Computed values

| formula | system | functional | remark | result |
|---|---|---|---|---|
| reaction Ru(C2H5)Cp(CO)2* → Ru(C2H5)Cp(CO)* + CO* on Ru(0001) precovered with 7.5 CO per nm² | surface cell area 1.59 nm² | harmonic transition-state theory on r2SCAN+rVV10//rev-vdW-DF2 | the same calculation in rev-vdW-DF2 missed its lab check on clean surfaces' barriers; may be too fast, as any rise to the separated fragments isn't counted | log10 of the forward rate constant in s⁻¹ (200 °C) 9.8; log10 of the forward rate constant in s⁻¹ (300 °C) 10.4; log10 of the forward rate constant in s⁻¹ (400 °C) 10.8; log10 of the reaction probability per collision from the gas (300 °C, if the layer doesn't block it) 0.0 |
| elementary step Rh(acac)(CO)2* → Rh(acac)(CO)* + CO* on the rhodium (211) surface predosed with 11.2 B per nm² | 1.78 nm² cell, acac: acetylacetonate | harmonic transition-state theory on optB88-vdW//rev-vdW-DF2 | the same calculation in rev-vdW-DF2 missed its lab check on clean surfaces' barriers; the surface itself rearranges; may be too fast, as any rise to the separated fragments isn't counted | log10 of the forward rate constant in s⁻¹ (200 °C) 11.4; log10 of the forward rate constant in s⁻¹ (300 °C) 11.7; log10 of the forward rate constant in s⁻¹ (400 °C) 11.9; log10 of the reaction probability per collision from the gas (300 °C) 0.0 |
| dissociation of adsorbed IrF6 into adsorbed IrF5 and adsorbed F on the Si-terminated (011) surface of IrSi (b < a < c setting) precovered with 19.1 Ir per nm² | surface cell area 1.57 nm² | harmonic transition-state theory on rev-vdW-DF2 | this method missed its lab check on clean surfaces' barriers; the surface itself rearranges; may be too fast, as any rise to the separated fragments isn't counted | log10 of the forward rate constant in s⁻¹ (200 °C) 11.9; log10 of the forward rate constant in s⁻¹ (300 °C) 12.1; log10 of the forward rate constant in s⁻¹ (400 °C) 12.2; log10 of the reaction probability per collision from the gas (300 °C) 0.0 |
| reaction Ir(C2H4)2(Cp)* → Ir(cyclo[CCHCHCHCH])(C2H4)2* + H* on Ir(211) precovered with 1.6 (Cp) per nm² | surface cell area 1.82 nm² | harmonic transition-state theory on rev-vdW-DF2 | this method missed its lab check on clean surfaces' barriers; an adsorbate's ring lies on the surface, and has nearly left its metal; may be too fast, as any rise to the separated fragments isn't counted | log10 of the forward rate constant in s⁻¹ (200 °C) 9.9; log10 of the forward rate constant in s⁻¹ (300 °C) 10.5; log10 of the forward rate constant in s⁻¹ (400 °C) 10.9 |
| CH3* + SiF2* formation from SiF2CH3* on the (210) plane of HfSi with a terminating Si layer (unit cell edges b < c < a) | - | harmonic transition-state theory on RPBE//rev-vdW-DF2 | - | log10 of the forward rate constant in s⁻¹ (200 °C) 2.1; log10 of the forward rate constant in s⁻¹ (300 °C) 4.0; log10 of the forward rate constant in s⁻¹ (400 °C) 5.4; log10 of the backward rate constant in s⁻¹ (300 °C, per site at unit coverages) 12.3 |
| reaction Ni(tmeda)Cl2* + SiH3* → Ni(tmeda)Cl* + SiH3Cl* on Ni/Si-terminated NiSi(010) (axes b < a < c) | tmeda: tetramethylethylenediamine | harmonic transition-state theory on RPBE//rev-vdW-DF2 | a pose with a barely broken bond is lower; the path may rise further; may include a sideways shift of the top layer, which this method favours; only an estimate, as no saddle converged | log10 of the forward rate constant in s⁻¹ (200 °C, per site at unit coverages) 7.0; log10 of the forward rate constant in s⁻¹ (300 °C, per site at unit coverages) 7.9; log10 of the forward rate constant in s⁻¹ (400 °C, per site at unit coverages) 8.6 |
| reaction Pt(CH3)2(CO)2* → Pt(CH3)(CO)2* + CH3* on Si-terminated PtSi(011) (axes b < a < c) precovered with 2.5 H per nm² | surface cell area 1.58 nm² | harmonic transition-state theory on optB88-vdW//rev-vdW-DF2 | the same calculation in rev-vdW-DF2 missed its lab check on clean surfaces' barriers; it may split as it lands; may be too fast, as any rise to the separated fragments isn't counted | log10 of the forward rate constant in s⁻¹ (200 °C) 9.9; log10 of the forward rate constant in s⁻¹ (300 °C) 10.3; log10 of the forward rate constant in s⁻¹ (400 °C) 10.6 |
| formation of 2 SiH3_ads from Si2H6_ads on the Mo(110) surface initially covered with 2.3 × 10¹⁴ Cp per cm² | surface cell area 1.75 nm² | harmonic transition-state theory on optB88-vdW//rev-vdW-DF2 | the same calculation in rev-vdW-DF2 missed its lab check on clean surfaces' barriers; an adsorbed state may be short-lived; it may split as it lands; the path may rise further; only an estimate, as no saddle converged | log10 of the forward rate constant in s⁻¹ (200 °C) 11.9; log10 of the forward rate constant in s⁻¹ (300 °C) 11.9; log10 of the forward rate constant in s⁻¹ (400 °C) 11.9 |